compound	space group	system	method	remark	result
La$_{4}$Ag$_{3}$Cu(110)	P4/mmm	film 13.1 angstroms in thickness	PBEsol	doubtful	N(E) within ~0.2 eV of E$_{F}$ 1.047 states/eV per atom
Ru$_{3}$CuAl$_{8}$(010)	Immm	film 4.2 angstroms in thickness	HISS	-	N(E) within ~0.2 eV of E$_{F}$ 0.141 states/eV per atom
MnNiSn(110)	F$\bar{4}$3m	film 10.2 angstroms in thickness	PBEsol	-	N(E) within ~0.2 eV of E$_{F}$ 0.588 states/eV per atom; largest local magnetic moment (spin contribution) 3.738 Bohr magnetons
TiV$_{2}$C$_{2}$(11$\bar{2}$0)	R$\bar{3}$m	film 10.3 angstroms in thickness	PBEsol	-	N(E) within ~0.2 eV of E$_{F}$ 0.613 states/eV per atom
Ti$_{3}$Cu$_{4}$Si$_{2}$	P$\bar{6}$2m	-	AM05	-	N(E) within ~0.2 eV of E$_{F}$ 0.467 states/eV per atom
PdNi$_{5}$(11$\bar{2}$0)	P$\bar{6}$m2	film 3.8 angstroms in thickness	HSE06	-	N(E) within ~0.2 eV of E$_{F}$ 0.239 states/eV per atom; spin polarization near E$_{F}$ 20.83 %; largest local magnetic moment (spin contribution) 1.260 Bohr magnetons
Ni$_{5}$SnAs$_{2}$	-	(001)-cut slab, ca. 11 Å thick, in the ordered crystal's own setting, outermost As sites occupied by Bi	r²SCAN	-	N(E) within ~0.2 eV of E$_{F}$ 0.573 states/eV per atom
RuPtNi2	P4/mmm	-	HSE06	-	N(E) within ~0.2 eV of E$_{F}$ 0.516 states/eV per atom
CaMg$_{3}$Cu$_{3}$(0001)	P6$_{3}$/m	film 6.3 angstroms in thickness	HSE03	-	N(E) within ~0.2 eV of E$_{F}$ 0.466 states/eV per atom
TiRh$_{8}$(110)	I4/mmm	film 17.1 angstroms in thickness	HSE06	-	N(E) within ~0.2 eV of E$_{F}$ 0.795 states/eV per atom
Sc$_{6}$PdSi$_{2}$	P$\bar{6}$2m	-	TM	-	N(E) within ~0.2 eV of E$_{F}$ 1.536 states/eV per atom
La$_{5}$Cu$_{4}$Zn(110)	P4/mmm	film 10.2 angstroms in thickness	r²SCAN+D4	-	N(E) within ~0.2 eV of E$_{F}$ 0.962 states/eV per atom
Mg$_{4}$NiCu(101)	P4/mcc	film 8.0 angstroms in thickness	PBEsol	-	N(E) within ~0.2 eV of E$_{F}$ 0.439 states/eV per atom
Mg3Pt2PdGa3	P-62m	(10-10) surface, 18.1 Å film	r²SCAN	doubtful	N(E) within ~0.2 eV of E$_{F}$ 0.330 states/eV per atom
HfNb2N	P4/nmm	(100) surface, 6.5 Å film	HSE06	-	N(E) within ~0.2 eV of E$_{F}$ 0.654 states/eV per atom
Hf$_{6}$Sb$_{2}$As	-	(10$\bar{1}$0)-cut slab, thickness ≈ 13 Å, indices referred to the ordered cell	MGGAC	-	N(E) within ~0.2 eV of E$_{F}$ 0.574 states/eV per atom
TaMo$_{2}$CN$_{2}$(11$\bar{2}$0)	P$\bar{6}$m2	film 4.3 angstroms in thickness	GAM	-	N(E) within ~0.2 eV of E$_{F}$ 0.702 states/eV per atom
Ir$_{2}$Ni	-	(001)-cut slab, film thickness ~12 Å, {110}-oriented with respect to the parent cubic axes, Cu in place of the outermost Ir	PBEsol	-	N(E) within ~0.2 eV of E$_{F}$ 1.243 states/eV per atom
Y$_{5}$NiSe$_{4}$(110)	I4/m	film 12.6 angstroms in thickness	HLE17	-	N(E) within ~0.2 eV of E$_{F}$ 0.863 states/eV per atom
Rh₂NdGe₂	I4/mmm	(100) face, slab thickness = 4.1 Å	PBEsol	doubtful	N(E) within ~0.2 eV of E$_{F}$ 1.490 states/eV per atom; spin polarization near E$_{F}$ 63.44 %; largest local magnetic moment (spin contribution) 3.314 Bohr magnetons
WRb₂Br₆	Fm3̄m	(111) face, slab thickness = 11.9 Å	PBEsol	-	N(E) within ~0.2 eV of E$_{F}$ 1.185 states/eV per atom
AgInSn(11$\bar{2}$0)	R3m	film 6.7 angstroms in thickness	r²SCAN+SOC	doubtful	N(E) within ~0.2 eV of E$_{F}$ 0.249 states/eV per atom
CaPdCuZn(11$\bar{2}$0)	R3m	film 8.5 angstroms in thickness	v2-sregTM	-	N(E) within ~0.2 eV of E$_{F}$ 0.478 states/eV per atom
MgSc$_{2}$Au$_{2}$(100)	P4/mbm	film 7.6 angstroms in thickness	HSE06	-	N(E) within ~0.2 eV of E$_{F}$ 0.555 states/eV per atom
Ca$_{2}$Cu$_{3}$(11$\bar{2}$0)	P$\bar{3}$m1	film 8.2 angstroms in thickness	LDA	-	N(E) within ~0.2 eV of E$_{F}$ 0.588 states/eV per atom
Ag$_{2}$CuInSe$_{4}$(100)	I$\bar{4}$2m	film 10.7 angstroms in thickness	optB88-vdW	-	N(E) within ~0.2 eV of E$_{F}$ 0.491 states/eV per atom
Ba$_{8}$AuIn$_{2}$(001)	C2/m	film 15.1 angstroms in thickness	r²SCAN	-	N(E) within ~0.2 eV of E$_{F}$ 1.047 states/eV per atom
Ni6Zn2C	Fm-3m	-	r²SCAN	-	N(E) within ~0.2 eV of E$_{F}$ 0.185 states/eV per atom
Nb$_{2}$Ru$_{3}$In	P4/mmm	-	HISS	-	N(E) within ~0.2 eV of E$_{F}$ 0.437 states/eV per atom
Cr$_{3}$Pd$_{2}$	-	(110)-cut slab, roughly 8 Å in thickness, outermost Cr sites occupied by V	PBEsol	-	N(E) within ~0.2 eV of E$_{F}$ 0.982 states/eV per atom
BaPd$_{2}$Au$_{4}$	I4/mmm	-	PBEsol	-	N(E) within ~0.2 eV of E$_{F}$ 0.373 states/eV per atom; Hill-averaged shear modulus G$_{H}$ 36.11 GPa; Young's modulus (Voigt–Reuss–Hill average) 98.46 GPa; C$_{11}$ 159.6 GPa; C$_{12}$ 121.3 GPa; C$_{13}$ 80.77 GPa
Ce$_{2}$Pd$_{2}$Cd	P4/mbm	-	r²SCAN	-	N(E) within ~0.2 eV of E$_{F}$ 1.544 states/eV per atom; spin polarization near E$_{F}$ 58.39 %; largest local magnetic moment (spin contribution) 0.812 Bohr magnetons